We ran optB88-vdW on ScTi$_4$In$_5$ (P4/mmm, no. 123) and found that its net magnetic moment μ is 0.00 μB per atom. We ran HSE06 hybrid DFT on NbRh$_4$Al$_5$ (P4/mmm, no. 123) (remark: doubtful: it includes the strain energy of another functional's geometry) and found that its E$_f$ is -1.17 eV atom⁻¹. We ran HSE06 hybrid DFT on BaCaScTiO6 (F-43m) (on the lattice of BaSrScTiO6) and found that its theoretical band-gap energy is 0.00 eV. We ran PET-OMAD-S (machine-learned potential) on Cs$_2$PtTeO$_6$ (P-3m1, no. 164) and found that its C$_{44}$ is 3.70 GPa and its Poisson's ratio (Hill) is 0.308. When InGaAl4Se6 (Cm, No. 8) ([010], [001] shear strain component = +3.38%) is calculated with HSE06+D3, the mean nearest-neighbour (NN) spacing is 2.447 Å, the shortest bond length from Ga to its first coordination sphere is 2.489 Å and the maximum distance from Ga to its first-shell neighbors is 2.507 Å. We ran GGA-PBEsol on MnZnCd$_2$In$_3$ (C2/m, no. 12) (remark: doubtful) and found that its electronic DOS in a window of about ±0.2 eV centered on the Fermi energy is 0.429 states/eV per atom. We ran PET-OMat-S (machine-learned potential) on V$_5$Te$_4$ (I4/m, no. 87) (shear strain of +1.5% between the [001] and [110] directions) and found that its E(ε) − E(0) is -4.700 meV per atom and its shear stress is 0.533 GPa. We ran HSE06 hybrid DFT on Pd4Ag3Al (I4/mmm) (on the lattice of Pd4Zn3Al) and found that its theoretical band-gap energy is 0.00 eV. When C$_{28}$H$_{14}$Br$_2$N$_4$ (P-1, no. 2) is calculated with rVV10, the volume per atom is 10.8 Å³ per atom. Experimentally, unstrained TiO2 (anatase, I41/amd) has an electron mass of 1 m_e (single crystal). When baddeleyite-type TiO2 (P21/c) (+3% uniaxial strain along [010]) is calculated with HSE06 hybrid DFT, the m$_e$* is 1.53 m0. We ran MACE-MPA-0 (machine-learned potential) on Zn$_4$CoIr$_7$ (C2, no. 5) and found that its G$_H$ is 79.11 GPa, its E$_{Hill}$ is 212.7 GPa, its Poisson's ratio (Hill) is 0.344, its longitudinal sound velocity v$_l$ (polycrystalline) is 4.500 km/s, its polycrystalline shear wave velocity is 2.192 km/s and its Debye characteristic temperature from elastic data is 304.2 K. When ordered AlP$_{0.5}$As$_{0.5}$ (P-4m2, no. 115) is calculated with PBE0@PBE, the theoretical smallest direct gap is 2.777 eV. We ran SevenNet-l3i5 (machine-learned potential) on AgSbS (Pnma, no. 62) and found that its G$_H$ is 9.82 GPa, its E$_{Hill}$ is 27.38 GPa, its Poisson's ratio (Hill) is 0.395, its longitudinal sound velocity v$_l$ (polycrystalline) is 3.251 km/s, its polycrystalline shear wave velocity is 1.356 km/s and its Debye characteristic temperature from elastic data is 152.0 K. We ran HSE06 hybrid DFT on Cs$_2$PbZn$_2$S$_4$ (C2/m, no. 12) and found that its theoretical band-gap energy is 2.35 eV. When FeCo$_2$Ru$_5$ (Cmmm, no. 65) (lattice parameters set to FeCo$_2$Ni$_5$ values) is calculated with HSE06 hybrid DFT, the electronic DOS in a window of about ±0.2 eV centered on the Fermi energy is 0.571 states/eV per atom. We ran GGA-PBEsol on Ag2Al2SeS3 (C2/m) and found that its volume per atom is 28.7 Å³ per atom.